DFT results

## tetragonal strontium diazenide (SrN₂) [I4/mmm], neutral Hᵢ center, 24-atom cell, N-rich
GGA-PBEsol results
remark: doubtful: it includes the strain energy of another functional's geometry
defect formation enthalpy ΔHf: 0.57 eV

## monoclinic magnesium metavanadate (MgV₂O₆) [C2/m], (110) surface, 12.7 Å film
PBE0 results
calculated direct gap Eg,dir: 4.804 eV